Simulation summary

Task: estimate the DFT (PBE) result for B3Nb2 (space group P4/mbm).
Answer: theoretical density 6.05 g cm⁻³, energy relative to competing phases 1160 meV per atom, energy of cohesion 6.17 eV atom⁻¹ and DOS(E_F) 0.77 per eV per atom

Q: What does r2SCAN+D4 give for LiAsTeS (space group Pmc21)?
A: The theoretical density is 4.20 g cm⁻³.

Q: What does DFT (PBE) give for Ti8N (space group P-3m1)?
A: The theoretical density is 4.64 g cm⁻³, the energy relative to competing phases is 32 meV per atom, the energy of cohesion is 5.69 eV atom⁻¹ and the DOS(E_F) is 1.03 per eV per atom.

Q: What does r2SCAN meta-GGA give for LaAsO4 (lanthanum arsenate) (space group I4_1/a)?
A: The theoretical density is 5.77 g cm⁻³, the energy relative to competing phases is 8 meV per atom and the energy of cohesion is 5.63 eV atom⁻¹.

Experimentally, LiCoO2 (layered rhombohedral, R-3m) has a density of 5.05 g/cm³.
Q: What does r2SCAN meta-GGA give for LiCoO2 (lithium cobalt oxide) (space group P-1)?
A: The theoretical density is 5.07 g cm⁻³, the energy relative to competing phases is 115 meV per atom and the energy of cohesion is 4.63 eV atom⁻¹.

Task: estimate the DFT (PBE) result for spinel MgO4Rh2 (space group Fd-3m) (spin-restricted).
Answer: theoretical density 6.09 g cm⁻³ and energy of cohesion 4.89 eV atom⁻¹

Q: What does DFT (PBE) give for AgCu2Mg3Pr3 (space group P-62m)?
A: The theoretical density is 5.57 g cm⁻³ and the DOS(E_F) is 0.99 per eV per atom.

Task: estimate the r2SCAN+U result for AuF7V (space group Pm).
Answer: theoretical density 4.66 g cm⁻³

Q: What does DFT (PBE) give for CuMo3Ni6 (space group Pmmm)?
A: The theoretical density is 9.46 g cm⁻³, the energy relative to competing phases is 45 meV per atom, the energy of cohesion is 5.14 eV atom⁻¹ and the DOS(E_F) is 0.90 per eV per atom.

Q: What does r2SCAN+rVV10 give for FO2Sb (space group C2/m)?
A: The theoretical density is 5.66 g cm⁻³, the energy relative to competing phases is 64 meV per atom and the energy of cohesion is 4.07 eV atom⁻¹.

Q: What does r2SCAN+rVV10 give for Cl6PdPt2 (space group C2/m)?
A: The theoretical density is 5.87 g cm⁻³, the energy relative to competing phases is 34 meV per atom and the energy of cohesion is 3.34 eV atom⁻¹.

Task: estimate the r2SCAN meta-GGA result for GdHfOs4 (space group F-43m).
Answer: theoretical density 17.53 g cm⁻³, energy relative to competing phases 138 meV per atom, energy of cohesion 7.39 eV atom⁻¹ and DOS(E_F) 0.55 per eV per atom

Q: What does r2SCAN meta-GGA give for Ba8YNi (space group P-3m1)?
A: The theoretical density is 3.77 g cm⁻³, the energy of cohesion is 2.55 eV atom⁻¹ and the DOS(E_F) is 0.67 per eV per atom.

Task: estimate the r2SCAN meta-GGA result for ZnFe2TcO6 (space group R3).
Answer: theoretical density 5.94 g cm⁻³

Task: estimate the r2SCAN meta-GGA result for BaHg2Sn2 (space group P6_3/mmc).
Answer: theoretical density 7.89 g cm⁻³, energy relative to competing phases 73 meV per atom, energy of cohesion 2.29 eV atom⁻¹ and DOS(E_F) 0.37 per eV per atom

Task: estimate the r2SCAN meta-GGA result for AsCu2FO4 (space group C2/c).
Answer: theoretical density 4.84 g cm⁻³ and energy of cohesion 4.06 eV atom⁻¹

Task: estimate the DFT (PBE) result for AlCl3Ga2S3 (space group Pc).
Answer: theoretical density 2.36 g cm⁻³, energy relative to competing phases 21 meV per atom and energy of cohesion 3.50 eV atom⁻¹

Task: estimate the r2SCAN+rVV10 result for KCoBr3 (space group P63/mmc).
Answer: theoretical density 4.03 g cm⁻³, energy relative to competing phases 22 meV per atom and energy of cohesion 3.23 eV atom⁻¹

When Al2HgTe4 (I-4) is measured, the density is 5.81 g/cm³ (defect chalcopyrite, structure assignment marked uncertain).
Task: estimate the r2SCAN+rVV10 result for defect chalcopyrite Al2HgTe4.
Answer: theoretical density 5.65 g cm⁻³, energy relative to competing phases -33 meV per atom and energy of cohesion 3.06 eV atom⁻¹

Q: What does r2SCAN+rVV10 give for AuRbTe (space group Cmcm)?
A: The theoretical density is 6.17 g cm⁻³, the energy relative to competing phases is 34 meV per atom and the energy of cohesion is 3.09 eV atom⁻¹.

Q: What does r2SCAN+rVV10 give for Ga4S5Se (space group Pmm2)?
A: The theoretical density is 3.93 g cm⁻³ and the energy of cohesion is 3.81 eV atom⁻¹.

Task: estimate the r2SCAN meta-GGA result for florenskyite (FePTi) (spin-restricted).
Answer: theoretical density 6.18 g cm⁻³, energy of cohesion 5.21 eV atom⁻¹ and DOS(E_F) 0.804 per eV per atom

Task: estimate the r2SCAN+rVV10 result for AsCaYb (space group I4/mmm).
Answer: theoretical density 6.16 g cm⁻³, energy relative to competing phases 103 meV per atom, energy of cohesion 3.59 eV atom⁻¹ and DOS(E_F) 0.85 per eV per atom

Q: What does r2SCAN meta-GGA give for F6MgRh (space group R-3)?
A: The theoretical density is 4.10 g cm⁻³, the energy relative to competing phases is -45 meV per atom and the energy of cohesion is 4.06 eV atom⁻¹.

Task: estimate the r2SCAN meta-GGA result for IrNiSb2Sr (space group P4/nmm).
Answer: theoretical density 8.92 g cm⁻³, energy relative to competing phases 22 meV per atom, energy of cohesion 4.32 eV atom⁻¹ and DOS(E_F) 0.47 per eV per atom

Task: estimate the r2SCAN+U result for Li3Ni3O8Re (space group R-3m).
Answer: theoretical density 5.70 g cm⁻³ and energy relative to competing phases 115 meV per atom

Task: estimate the r2SCAN meta-GGA result for HfN2Zn (space group Pna2_1).
Answer: theoretical density 8.44 g cm⁻³, energy relative to competing phases 56 meV per atom and energy of cohesion 5.47 eV atom⁻¹

Q: What does r2SCAN meta-GGA give for AsCoTe (space group P2_12_12_1)?
A: The theoretical density is 7.86 g cm⁻³, the energy relative to competing phases is 19 meV per atom, the energy of cohesion is 3.49 eV atom⁻¹ and the DOS(E_F) is 0.18 per eV per atom.

Task: estimate the r2SCAN meta-GGA result for Co4Ge3Mn3Rh2 (space group P-3m1).
Answer: theoretical density 9.22 g cm⁻³, energy relative to competing phases 13 meV per atom, energy of cohesion 4.62 eV atom⁻¹ and DOS(E_F) 0.30 per eV per atom

Q: What does DFT (PBE) give for Cl3CsHg (space group P2_13)?
A: The theoretical density is 2.96 g cm⁻³, the energy relative to competing phases is 51 meV per atom and the energy of cohesion is 2.23 eV atom⁻¹.

Q: What does r2SCAN+rVV10 give for CoOSeSr (space group P6_3mc)?
A: The theoretical density is 5.09 g cm⁻³, the energy relative to competing phases is 38 meV per atom and the energy of cohesion is 4.89 eV atom⁻¹.

Q: What does r2SCAN+rVV10 give for GaN3ZnZr (space group R3m)?
A: The theoretical density is 6.23 g cm⁻³, the energy relative to competing phases is 16 meV per atom and the energy of cohesion is 5.19 eV atom⁻¹.